Calculated properties

Cm(OH)2F (P21/m) / r2SCAN / first-neighbor distance r(O–H) 0.96 angstrom / dNN(Cm–F) 2.44 angstrom
orthorhombic Na2TlCaF8 (Pmmm) / r2SCAN / first-neighbor distance r(Tl–F) 2.22 angstrom / first-neighbor distance r(Ca–F) 2.33 angstrom / first-neighbor distance r(Na–F) 2.33 angstrom